formula & system & theory & remark & result \\
\hline
a-SiO$_2$ (4.1 OH/nm²) & reaction C2H2N3* + H* → triazole at a full inhibitor layer of 1,2,4-triazole (bound by triazole + OH* → C2H2N3* + H2O; 3.4 per nm²), lateral cell area: 1.45 nm² & transition-state theory on rev-vdW-DF2//r2SCAN+rVV10 & r2SCAN+rVV10 missed its lab check on layers' densities and losses; a lower path may exist; one patch of a glass that a learned potential made; the products lie above the transition state; the slab has a lower form & Arrhenius activation energy for the forward reaction (250 °C) 0.90 eV; log10 of the forward rate coefficient in s⁻¹ at 250 °C 4.0 \\
bare Ru(0001) & reaction C6H13S* → C6H12 + SH* at a full inhibitor layer of hexanethiol (bound by HexSH → C6H13S* + ½ H2; 5.7 per nm²), 1.57 nm² cell & transition-state theory on rev-vdW-DF2//r2SCAN+rVV10 & r2SCAN+rVV10 missed its lab check on layers' densities and losses; a lower path may exist; with estimated vibrations & Arrhenius activation energy for the forward reaction (250 °C) 1.56 eV; log10 of the forward rate coefficient in s⁻¹ at 250 °C -1.8; log10 of the backward rate constant (s⁻¹) at 250 °C 10.5 \\
bare Mo(110) & reaction C4H7O* → C3H7* + CO* at a full inhibitor layer of butanoic acid (bound by nPrCOOH → C4H7O* + O* + ½ H2; 3.9 per nm²), 1.54 nm² cell & transition-state theory on r2SCAN+rVV10 & this method missed its lab check on layers' densities and losses & Arrhenius activation energy for the forward reaction (250 °C) 1.39 eV; base-10 logarithm of the forward frequency factor in s⁻¹ at 250 °C 13.2; log10 of the forward rate coefficient in s⁻¹ at 250 °C -0.2; log10 of the forward turnover frequency in s⁻¹ at 250 °C, neglecting the reverse reaction -0.2 \\
a-Al$_2$O$_3$ (7.2 OH/nm²) & reaction C2F3O2* + H* → CF3COOH at a full inhibitor layer of CF3COOH (bound by CF3COOH + OH* → C2O2F3* + H2O; 3.6 per nm²), lateral cell area: 1.11 nm² & transition-state theory on optB88-vdW//r2SCAN+rVV10 & r2SCAN+rVV10 missed its lab check on layers' densities and losses; one patch of a glass that a learned potential made; the slab has a lower form & Arrhenius activation energy for the forward reaction (250 °C) 0.66 eV; log10 of the forward rate coefficient in s⁻¹ at 250 °C 6.9; log10 of the backward rate constant (s⁻¹) at 250 °C 12.2; −k$_B$ d ln k$_{des}$/d(1/T) of the gaseous product at 250 °C 0.89 eV; log10 of the rate coefficient for desorption of the gaseous product in s⁻¹ at 250 °C 8.9 \\